DFT results

[rev-vdW-DF2] (101)-oriented alpha-cristobalite SiO2 with 4.9 Q3 Si-OH surface sites per nm², band of the C-H stretch of CH bonded to two C and Hf (mixed with the O-H stretch of hydrogen-bonded OH bonded to Si; 11 modes per cell) at the reacting site after the step O-Hf(C5H5)2Cl* + H2O → O-Hf(C5H5)2(OH)* + HCl (earlier: HfCp2Cl2 binds at O-H and loses Cl as HCl), simulation cell of 1.6 nm² (remark: such values missed their lab check in r2SCAN+rVV10; the product may have lower forms): harmonic wavenumber (intensity-weighted mean) = 3139 cm-1
[PBEsol at r2SCAN's lattice] ferroelectric orthorhombic hafnium dioxide, defect pair of Ta replacing Hf and N replacing O, charge 0, at a 4-fold site of O, C1 symmetry, local vibrational mode: the only one (remark: its lab check passed, but had no case like this; may lie within the host's longitudinal optical band): harmonic wavenumber = 780 cm-1